Simulation summary

Task: estimate the CCSD(T)//ωB97X-D3(BJ) result for the electron-attachment-induced cleavage of vapor-phase RuFCl₃ into neutral RuCl₃ and the atomic fluorine anion (remark: not checked against measurements; some of this molecule's thresholds have a large triples correction; a ground state's spin is unsure).
Answer: thermochemical threshold Eth(0 K) -0.16 eV

Task: estimate the PBE0-D3(BJ)//ωB97X-D3(BJ) result for the gas-phase dissociative electron attachment e⁻ + AlH(OH2) → AlH⁻ + H2O (remark: not checked against measurements; a structure keeps a stray imaginary mode).
Answer: thermochemical threshold Eth(0 K) 0.08 eV

Task: estimate the r2SCAN-D4//ωB97X-D3(BJ) result for the gas-phase dissociative electron attachment e⁻ + CuCp(py) → Cu(py)⁻ (as loosely held pieces) + Cp (py: pyridine) (remark: not checked against measurements).
Answer: thermochemical threshold Eth(0 K) 2.56 eV

Q: What does PBE0-D3(BJ)//ωB97X-D3(BJ) give for the gas-phase dissociative ionization e⁻ + AlH2(nBu) → AlH2⁺ + nBu + 2 e⁻ (remark: not checked against measurements)?
A: The thermochemical threshold Eth(0 K) is 10.39 eV.

Q: What does ωB97M-V//ωB97X-D3(BJ) give for dissociative electron attachment to gas-phase NiOF yielding NiF⁻ + O (remark: not checked against measurements; unsure, as CCSD(T) disagrees; a ground state's spin is unsure; an electronic state is unsure)?
A: The thermochemical threshold Eth(0 K) is 2.24 eV.

Q: What does ωB97M-V//ωB97X-D3(BJ) give for the gas-phase dissociative ionization e⁻ + GeMe3(vinyl) → GeMe3 + C2H3⁺ + 2 e⁻ (remark: not checked against measurements)?
A: The thermochemical threshold Eth(0 K) is 12.23 eV.

Q: What does B2GP-PLYP-D3(BJ)//ωB97X-D3(BJ) give for the gas-phase dissociative electron attachment e⁻ + InH → In⁻ + H (remark: not checked against measurements; an atom's spin-orbit lowering may be too small)?
A: The thermochemical threshold Eth(0 K) is 2.14 eV.

Q: What does B2GP-PLYP-D3(BJ)//ωB97X-D3(BJ) give for the gas-phase ion-pair formation e⁻ + HfH(iPr)3 → HfH(iPr)2⁺ (rearranged) + iPr⁻ + e⁻ (remark: not checked against measurements)?
A: The thermochemical threshold Eth(0 K) is 8.89 eV.

Q: What does PBE0-D3(BJ)//ωB97X-D3(BJ) give for the gas-phase dissociative electron attachment e⁻ + Si(NMe2) → Si⁻ + NMe2 (remark: not checked against measurements)?
A: The thermochemical threshold Eth(0 K) is 2.42 eV.

Q: What does PBE0-D3(BJ)//ωB97X-D3(BJ) give for the gas-phase dissociative ionization e⁻ + GeMe3(OAc) → GeMe3 + OAc⁺ (rearranged) + 2 e⁻ (remark: not checked against measurements)?
A: The thermochemical threshold Eth(0 K) is 12.09 eV.

Q: What does CCSD(T)//ωB97X-D3(BJ) give for the gas-phase dissociative ionization e⁻ + InH(OMe) → In(OMe) + H⁺ + 2 e⁻ (remark: not checked against measurements)?
A: The thermochemical threshold Eth(0 K) is 14.41 eV.

Q: What does B2GP-PLYP-D3(BJ)//ωB97X-D3(BJ) give for the gas-phase dissociative ionization e⁻ + (CF3)2CHOH → (CF3)2COH⁺ + H + 2 e⁻ (parent molecule: hexafluoroisopropanol) (remark: this method's mean absolute error is over its lab check's limit)?
A: The thermochemical threshold Eth(0 K) is 12.74 eV.

Task: estimate the CCSD(T)//ωB97X-D3(BJ) result for the gas-phase dissociative ionization e⁻ + Rh(OMe) → Rh⁺ + OCH3 + 2 e⁻ (remark: not checked against measurements; an atom's spin-orbit lowering may be too small).
Answer: thermochemical threshold Eth(0 K) 9.99 eV

Task: estimate the ωB97M-V//ωB97X-D3(BJ) result for the gas-phase dissociative ionization e⁻ + SnH2Ph → SnHPh + H⁺ + 2 e⁻ (remark: not checked against measurements).
Answer: thermochemical threshold Eth(0 K) 15.37 eV

Task: estimate the r2SCAN-D4//ωB97X-D3(BJ) result for the electron-attachment-induced cleavage of vapor-phase GeH₂(SiH₃) into neutral GeH(SiH₃) and the atomic hydrogen anion (remark: not checked against measurements).
Answer: thermochemical threshold Eth(0 K) 2.04 eV

Task: estimate the PBE0-D3(BJ)//ωB97X-D3(BJ) result for the dissociative ionization channel e⁻ + CF₃COOH → CF₃CO₂⁺ + H + 2e⁻ (gas phase, cation as an ion–neutral complex) (parent molecule: trifluoroacetic acid).
Answer: thermochemical threshold Eth(0 K) 12.27 eV